First-principles data

Within r²SCAN+D3(BJ)-ATM, Nb1 S8 Ta1 V1 W1 [Pmm2, orthorhombic] (remark: doubtful: it includes the strain energy of another functional's geometry) is found to have a mixing energy relative to Ta2WVS8 and Nb2WVS8 in the Pmm2 structure of -2.908 meV/atom.